Calculated properties

LAK on r2SCAN geometries gives an O atom (bonded to 4 Zn; 3.41 Å from the defect) at an O vacancy (charge 0; the missing O was bonded to 1 Ga and 3 Zn; nearest metals Zn at 1.4 Å, Ga at 1.7 Å, Zn at 1.9 Å, Zn at 2.4 Å and Zn at 3.4 Å) in a-GaZnO (Ga:Zn = 1:2) (remark: such values missed their lab check; a learned potential made the glass) a NQCC C_Q for ¹⁷O of 3.65 MHz. r2SCAN+rVV10 gives the band of the bend of CH bonded to two C and Ru (mixed with the C-C stretch of CH bonded to two C and Ru; the 2nd highest in wavenumber of 7 such; one mode per cell) at the reacting site after the step RuCp2 → C10H9Ru* + H* (RuCp2 dissociates at a C-H bond of a ring) on (2×2)-O/Ir(111), 0.25 ML in fcc hollow sites (lateral cell size 1.0 nm²) (remark: such values missed their lab check in r2SCAN+rVV10; the product may have lower forms) a vibrational frequency in the harmonic approximation of 1306 cm^-1. ωB97M-V/SMD//B3LYP-D4 with 12 explicit outer waters plus a DLPNO-CCSD(T) correction found without them predicts that the aqueous equilibrium [TiO(OH)4]²⁻ + C4H6O5 ⇌ [Ti(C4H3O5)(OH)3]²⁻ + 2 H2O (ligand, in any protonation state: L-malate) (remark: not checked against measurements, and ωB97M-V/SMD's mean absolute error on binding constants is 2.5 log units) has a log_10 K (25 °C) of 12.7. ωB97M-V//ωB97X-D3(BJ) predicts that the gas-phase dissociation Ge(hmds)2⁻ → Ge(hmds) + hmds⁻ (hmds: bis(trimethylsilyl)amido) (remark: not checked against measurements) has a dissociation energy D_0 of 1.82 eV. r2SCAN on HSE06 geometries predicts that Mg on Si's site next to interstitial K in alpha-quartz SiO2 in P3221 (charge 0, spin 1/2, about C1 symmetry, nucleus: O with 2 Si at 1.62 Å, 2.54 Å from the atom with the most spin) (remark: HSE06, which gave the structure, may spread the hole too far) has a ¹⁷O quadrupole coupling constant of -4.72 MHz and a spin-up minus spin-down electron count in the atom's Voronoi cell of 0.051 electrons. G0W0@ωB97X-D3(BJ)//ωB97X-D3(BJ) gives gaseous CoOI2 (name: diiodooxocobalt) (remark: not checked against measurements; a ground state's spin is unsure) an EB of occupied level 25 (numbered from the HOMO, degenerate levels grouped) of 21.7 eV, an EB of occupied level 26 (numbered from the HOMO, degenerate levels grouped) of 22.3 eV, an EB of occupied level 27 (numbered from the HOMO, degenerate levels grouped) of 27.1 eV and an EB of occupied level 28 (numbered from the HOMO, degenerate levels grouped) of 29.6 eV. one-shot HSE06 on r2SCAN+rVV10 orbitals and geometries predicts that a free-standing (001) film of 6 cation layers cut from monoclinic (P21/c) HfO2 (2×1 cell, bare, doped with 2 In for Hf and 1 O vacancy per 53 Å² cell, dopants in the second cation layer) (remark: not checked against measurements; the k-mesh can miss a band edge) has an ionization energy of the surface near the dopants of 8.15 eV, an IE (face away from the dopants) of 7.78 eV, an electron affinity (EA) at the face closest to the dopants of 4.05 eV, a depth of the conduction band minimum below the vacuum level of the far face of 3.67 eV and a calculated VBM–CBM gap (counting any surface states) of 4.10 eV. DFT-PBEsol gives a 5-atom Pt cluster on θ-TaN(0001) terminated by one monolayer of NH in the next N positions (remark: an idealized termination; the same calculation in r2SCAN+rVV10 missed its lab check; reactions weren't searched for, so a lower one may exist) an energy of the configuration with broken surface bonds relative to the lowest-energy intact one of -2.16 eV.